DFT results

## trigonal Ba3Ge6O9N4 (space group P3)
r2SCAN meta-GGA results
maximum e_33 over all directions: 0.25 C/m²
maximum d_33 over all directions: 4.0 pC/N
maximum piezoelectric strain constant in shear: 6.7 pC/N
absolute value of the hydrostatic piezoelectric modulus d_h: 0.3 pC/N
longitudinal piezoelectric g constant maximised over direction: 45.6 mV m/N
largest squared thickness coupling factor: 0.5 %

## triclinic BaGa2SiSe6 (space group P1)
r2SCAN+rVV10 and r2SCAN results
maximum e_33 over all directions: 0.68 C/m²
maximum d_33 over all directions: 15.2 pC/N
maximum piezoelectric strain constant in shear: 30.9 pC/N
absolute value of the hydrostatic piezoelectric modulus d_h: 6.4 pC/N
longitudinal piezoelectric g constant maximised over direction: 131 mV m/N
largest squared thickness coupling factor: 5.3 %

## tetragonal CoMnSe2 (space group P-4m2)
r2SCAN+U+rVV10 and HSE06 results
maximum e_33 over all directions: 0.20 C/m²
maximum d_33 over all directions: 6.3 pC/N
maximum piezoelectric strain constant in shear: 10.9 pC/N
absolute value of the hydrostatic piezoelectric modulus d_h: 0.0 pC/N
longitudinal piezoelectric g constant maximised over direction: 75.6 mV m/N
largest squared thickness coupling factor: 1.0 %

## rhombohedral TiTa(PO4)3 (space group R3c)
r2SCAN meta-GGA results
maximum e_33 over all directions: 0.07 C/m²
maximum d_33 over all directions: 1.4 pC/N
maximum piezoelectric strain constant in shear: 1.4 pC/N
absolute value of the hydrostatic piezoelectric modulus d_h: 1.0 pC/N
longitudinal piezoelectric g constant maximised over direction: 14.4 mV m/N
largest squared thickness coupling factor: 0.1 %

## ordered inverse spinel Mg2MnO4
r2SCAN+U and HSE06 results
maximum e_33 over all directions: 0.00 C/m²
maximum d_33 over all directions: 0.0 pC/N
maximum piezoelectric strain constant in shear: 0.3 pC/N
absolute value of the hydrostatic piezoelectric modulus d_h: 0.0 pC/N
longitudinal piezoelectric g constant maximised over direction: 0.0 mV m/N
largest squared thickness coupling factor: 0.0 %

## 4H-ZnSe (space group P63mc)
r2SCAN meta-GGA results
maximum e_33 over all directions: 0.03 C/m²
maximum d_33 over all directions: 0.4 pC/N
maximum piezoelectric strain constant in shear: 0.9 pC/N
absolute value of the hydrostatic piezoelectric modulus d_h: 0.3 pC/N
longitudinal piezoelectric g constant maximised over direction: 4.8 mV m/N
largest squared thickness coupling factor: 0.0 %

## wurtz-stannite AgCd2GaSe4
r2SCAN+rVV10 and r2SCAN results
maximum e_33 over all directions: 0.27 C/m²
maximum d_33 over all directions: 6.4 pC/N
maximum piezoelectric strain constant in shear: 10.9 pC/N
absolute value of the hydrostatic piezoelectric modulus d_h: 1.0 pC/N
longitudinal piezoelectric g constant maximised over direction: 69.1 mV m/N
largest squared thickness coupling factor: 0.9 %

## triclinic Sc4Ti3O12 (space group P1)
r2SCAN meta-GGA results
maximum e_33 over all directions: 2.77 C/m²
maximum d_33 over all directions: 15.5 pC/N
maximum piezoelectric strain constant in shear: 18.5 pC/N
absolute value of the hydrostatic piezoelectric modulus d_h: 8.8 pC/N
longitudinal piezoelectric g constant maximised over direction: 51.0 mV m/N
largest squared thickness coupling factor: 10.7 %

## ullmannite-type IrSbSe
r2SCAN meta-GGA results
maximum e_33 over all directions: 0.10 C/m²
maximum d_33 over all directions: 0.7 pC/N
maximum piezoelectric strain constant in shear: 1.2 pC/N
absolute value of the hydrostatic piezoelectric modulus d_h: 0.0 pC/N
longitudinal piezoelectric g constant maximised over direction: 3.7 mV m/N
largest squared thickness coupling factor: 0.0 %

## cubic NaClO3 (space group P213)
r2SCAN meta-GGA results
maximum e_33 over all directions: 0.01 C/m²
maximum d_33 over all directions: 0.2 pC/N
maximum piezoelectric strain constant in shear: 0.4 pC/N
absolute value of the hydrostatic piezoelectric modulus d_h: 0.0 pC/N
longitudinal piezoelectric g constant maximised over direction: 5.0 mV m/N
largest squared thickness coupling factor: 0.0 %

## orthorhombic KVO(PO4) (space group P212121)
r2SCAN+U and HSE06 results
maximum e_33 over all directions: 0.10 C/m²
maximum d_33 over all directions: 2.1 pC/N
maximum piezoelectric strain constant in shear: 4.3 pC/N
absolute value of the hydrostatic piezoelectric modulus d_h: 0.0 pC/N
longitudinal piezoelectric g constant maximised over direction: 43.1 mV m/N
largest squared thickness coupling factor: 0.3 %

## monoclinic K3VO(CO3)(O2)2 (space group Cm)
r2SCAN meta-GGA results
maximum e_33 over all directions: 0.23 C/m²
maximum d_33 over all directions: 9.5 pC/N
maximum piezoelectric strain constant in shear: 18.1 pC/N
absolute value of the hydrostatic piezoelectric modulus d_h: 2.0 pC/N
longitudinal piezoelectric g constant maximised over direction: 160 mV m/N
largest squared thickness coupling factor: 1.5 %

## monoclinic CaGe2VO7 (space group C2)
r2SCAN+U and HSE06 results
maximum e_33 over all directions: 1.67 C/m²
maximum d_33 over all directions: 20.0 pC/N
maximum piezoelectric strain constant in shear: 46.7 pC/N
absolute value of the hydrostatic piezoelectric modulus d_h: 3.8 pC/N
longitudinal piezoelectric g constant maximised over direction: 101 mV m/N
largest squared thickness coupling factor: 9.2 %

## monoclinic CoW2Cl10 (space group Cc)
r2SCAN+U+rVV10 and HSE06 results
maximum e_33 over all directions: 0.01 C/m²
maximum d_33 over all directions: 0.3 pC/N
maximum piezoelectric strain constant in shear: 0.6 pC/N
absolute value of the hydrostatic piezoelectric modulus d_h: 0.4 pC/N
longitudinal piezoelectric g constant maximised over direction: 4.8 mV m/N
largest squared thickness coupling factor: 0.0 %

## FeSc(AsO4)2 (space group I-4m2)
r2SCAN+U and HSE06 results
maximum e_33 over all directions: 0.24 C/m²
maximum d_33 over all directions: 1.3 pC/N
maximum piezoelectric strain constant in shear: 3.8 pC/N
absolute value of the hydrostatic piezoelectric modulus d_h: 0.0 pC/N
longitudinal piezoelectric g constant maximised over direction: 8.0 mV m/N
largest squared thickness coupling factor: 0.1 %

## hexagonal Ca3As2P (space group P-62m)
r2SCAN+rVV10 and r2SCAN results
maximum e_33 over all directions: 0.02 C/m²
maximum d_33 over all directions: 0.3 pC/N
maximum piezoelectric strain constant in shear: 0.5 pC/N
absolute value of the hydrostatic piezoelectric modulus d_h: 0.0 pC/N
longitudinal piezoelectric g constant maximised over direction: 2.9 mV m/N
largest squared thickness coupling factor: 0.0 %

## ScGa3N4 (space group Cm)
r2SCAN meta-GGA results
maximum e_33 over all directions: 1.02 C/m²
maximum d_33 over all directions: 5.7 pC/N
maximum piezoelectric strain constant in shear: 8.3 pC/N
absolute value of the hydrostatic piezoelectric modulus d_h: 0.6 pC/N
longitudinal piezoelectric g constant maximised over direction: 50.4 mV m/N
largest squared thickness coupling factor: 3.4 %

## tetragonal Ba2Ca2BiSbO (space group I4mm)
r2SCAN+rVV10 and r2SCAN results
maximum e_33 over all directions: 0.16 C/m²
maximum d_33 over all directions: 2.6 pC/N
maximum piezoelectric strain constant in shear: 2.6 pC/N
absolute value of the hydrostatic piezoelectric modulus d_h: 0.8 pC/N
longitudinal piezoelectric g constant maximised over direction: 14.3 mV m/N
largest squared thickness coupling factor: 0.2 %

## tetragonal NiRhTeO6 (space group P42nm)
PBEsol+U results
maximum e_33 over all directions: 0.33 C/m²
maximum d_33 over all directions: 2.1 pC/N
maximum piezoelectric strain constant in shear: 5.3 pC/N
absolute value of the hydrostatic piezoelectric modulus d_h: 0.1 pC/N
longitudinal piezoelectric g constant maximised over direction: 12.4 mV m/N
largest squared thickness coupling factor: 0.3 %

## tetragonal Ca2Ga2SiO6(OH)2 (space group I-42m)
r2SCAN meta-GGA results
maximum e_33 over all directions: 0.20 C/m²
maximum d_33 over all directions: 2.1 pC/N
maximum piezoelectric strain constant in shear: 4.4 pC/N
absolute value of the hydrostatic piezoelectric modulus d_h: 0.0 pC/N
longitudinal piezoelectric g constant maximised over direction: 31.5 mV m/N
largest squared thickness coupling factor: 0.4 %

## hexagonal Ba4OCl6 (space group P63mc)
r2SCAN+rVV10 and r2SCAN results
maximum e_33 over all directions: 0.33 C/m²
maximum d_33 over all directions: 14.3 pC/N
maximum piezoelectric strain constant in shear: 15.4 pC/N
absolute value of the hydrostatic piezoelectric modulus d_h: 4.7 pC/N
longitudinal piezoelectric g constant maximised over direction: 184 mV m/N
largest squared thickness coupling factor: 3.6 %

## orthorhombic Mg2PN3 (space group Cmc21)
r2SCAN meta-GGA results
maximum e_33 over all directions: 2.60 C/m²
maximum d_33 over all directions: 20.0 pC/N
maximum piezoelectric strain constant in shear: 22.1 pC/N
absolute value of the hydrostatic piezoelectric modulus d_h: 5.4 pC/N
longitudinal piezoelectric g constant maximised over direction: 113 mV m/N
largest squared thickness coupling factor: 22.0 %

## orthorhombic La2MnO2Se2 (space group Cmc21)
r2SCAN and HSE06 results
maximum e_33 over all directions: 0.61 C/m²
maximum d_33 over all directions: 8.6 pC/N
maximum piezoelectric strain constant in shear: 10.7 pC/N
absolute value of the hydrostatic piezoelectric modulus d_h: 4.6 pC/N
longitudinal piezoelectric g constant maximised over direction: 55.7 mV m/N
largest squared thickness coupling factor: 2.5 %

## tetragonal Zn4MnTe4Se (space group I-4)
r2SCAN+rVV10 and PBEsol+U results
maximum e_33 over all directions: 0.04 C/m²
maximum d_33 over all directions: 0.7 pC/N
maximum piezoelectric strain constant in shear: 1.2 pC/N
absolute value of the hydrostatic piezoelectric modulus d_h: 0.0 pC/N
longitudinal piezoelectric g constant maximised over direction: 7.2 mV m/N
largest squared thickness coupling factor: 0.0 %

## orthorhombic Sb2O2(SO4) (space group P21212)
r2SCAN+rVV10 and r2SCAN results
maximum e_33 over all directions: 0.19 C/m²
maximum d_33 over all directions: 4.0 pC/N
maximum piezoelectric strain constant in shear: 16.8 pC/N
absolute value of the hydrostatic piezoelectric modulus d_h: 0.0 pC/N
longitudinal piezoelectric g constant maximised over direction: 33.9 mV m/N
largest squared thickness coupling factor: 0.7 %

## orthorhombic Li3SbS3 (space group Pna21)
r2SCAN meta-GGA results
maximum e_33 over all directions: 0.28 C/m²
maximum d_33 over all directions: 6.9 pC/N
maximum piezoelectric strain constant in shear: 11.4 pC/N
absolute value of the hydrostatic piezoelectric modulus d_h: 0.2 pC/N
longitudinal piezoelectric g constant maximised over direction: 45.2 mV m/N
largest squared thickness coupling factor: 0.9 %

## monoclinic Ge7Si9 (space group Pm)
r2SCAN meta-GGA results
maximum e_33 over all directions: 0.00 C/m²
maximum d_33 over all directions: 0.0 pC/N
maximum piezoelectric strain constant in shear: 0.0 pC/N
absolute value of the hydrostatic piezoelectric modulus d_h: 0.0 pC/N
longitudinal piezoelectric g constant maximised over direction: 0.1 mV m/N
largest squared thickness coupling factor: 0.0 %

## orthorhombic InAl4Sb5 (space group Imm2)
r2SCAN+rVV10 and r2SCAN results
maximum e_33 over all directions: 0.10 C/m²
maximum d_33 over all directions: 1.3 pC/N
maximum piezoelectric strain constant in shear: 2.4 pC/N
absolute value of the hydrostatic piezoelectric modulus d_h: 0.0 pC/N
longitudinal piezoelectric g constant maximised over direction: 11.9 mV m/N
largest squared thickness coupling factor: 0.1 %

## Sn4OF6 (space group P212121)
r2SCAN meta-GGA results
maximum e_33 over all directions: 0.14 C/m²
maximum d_33 over all directions: 7.0 pC/N
maximum piezoelectric strain constant in shear: 22.1 pC/N
absolute value of the hydrostatic piezoelectric modulus d_h: 0.0 pC/N
longitudinal piezoelectric g constant maximised over direction: 64.2 mV m/N
largest squared thickness coupling factor: 0.7 %

## orthorhombic KCu(CO3)F (space group Pmc21)
r2SCAN and HSE06 results
maximum e_33 over all directions: 0.46 C/m²
maximum d_33 over all directions: 7.4 pC/N
maximum piezoelectric strain constant in shear: 13.0 pC/N
absolute value of the hydrostatic piezoelectric modulus d_h: 4.1 pC/N
longitudinal piezoelectric g constant maximised over direction: 120 mV m/N
largest squared thickness coupling factor: 3.8 %

## orthorhombic Y3ScO6 (space group Cmc21)
r2SCAN meta-GGA results
maximum e_33 over all directions: 0.33 C/m²
maximum d_33 over all directions: 3.0 pC/N
maximum piezoelectric strain constant in shear: 6.7 pC/N
absolute value of the hydrostatic piezoelectric modulus d_h: 0.6 pC/N
longitudinal piezoelectric g constant maximised over direction: 21.5 mV m/N
largest squared thickness coupling factor: 0.3 %

## orthorhombic Lu3TaO7 (space group C2221)
r2SCAN meta-GGA results
maximum e_33 over all directions: 0.17 C/m²
maximum d_33 over all directions: 1.1 pC/N
maximum piezoelectric strain constant in shear: 4.8 pC/N
absolute value of the hydrostatic piezoelectric modulus d_h: 0.0 pC/N
longitudinal piezoelectric g constant maximised over direction: 5.4 mV m/N
largest squared thickness coupling factor: 0.0 %